K2CoO3 (space group C2/m) | r2SCAN+rVV10 | magnetic moment 0.00 Bohr magnetons per atom
WSe2 (space group C2/m) | DFT (PBE) | magnetic moment 0.00 Bohr magnetons per atom
NaLiSiF6 (space group P-31c, #163) | r2SCAN meta-GGA | magnetic moment 0.00 Bohr magnetons per atom
NaAgS (space group C2/m, #12) | r2SCAN meta-GGA | magnetic moment 0.00 Bohr magnetons per atom
BaFe3O6 (space group C2/m, #12) | r2SCAN meta-GGA (remark: the magnetic order is undecided) | magnetic moment 0.40 Bohr magnetons per atom
SrCa2PN (space group Pnma, #62) | r2SCAN meta-GGA | magnetic moment 0.00 Bohr magnetons per atom
NiSc4BN4 (space group P4/nmm) | r2SCAN meta-GGA | magnetic moment 0.00 Bohr magnetons per atom
rubidium magnesium iodide (space group Pnma, #62) | r2SCAN+rVV10 | magnetic moment 0.00 Bohr magnetons per atom